the reaction Al(EtCp)I2* → Al(EtCp)I* + I* on Al/Co-terminated CoAl(110) was studied in harmonic transition-state theory on RPBE//rev-vdW-DF2 (remark: an adsorbate's ring lies on the surface, and has nearly left its metal; the barrier may be far too high, as the path may not begin at the reactant's lowest pose), where its log10(k_rev/s⁻¹) at 300 °C, per site at unit coverages equals 1.9.

the reaction HCO* → CO* + H* on Al/Cu-terminated θ-CuAl2(101) was studied in harmonic transition-state theory on r2SCAN+rVV10//rev-vdW-DF2 (remark: the same calculation in rev-vdW-DF2 missed its lab check on barriers), where its log10(k_rev/s⁻¹) at 300 °C, per site at unit coverages equals 5.8.

the reaction MoH2Cp2* → MoH2(Cp)* + (Cp)* on Mo(110) was studied in harmonic transition-state theory on r2SCAN+rVV10//rev-vdW-DF2 (remark: the same calculation in rev-vdW-DF2 missed its lab check on barriers; it probably has a faster way to split), where its log10(k_rev/s⁻¹) at 300 °C, per site at unit coverages equals 7.2 and its base-10 logarithm of the reactive sticking coefficient at 300 °C equals 0.0.

Within harmonic transition-state theory on rev-vdW-DF2, the reaction Ru(C6H6)* → Ru(cyclo[CCHCHCHCHCH])* + H* on Ru(0001) (remark: this method missed its lab check on barriers; an adsorbate's ring lies on the surface, and has nearly left its metal) is found to have a log10(k_rev/s⁻¹) at 300 °C, per site at unit coverages of 1.7.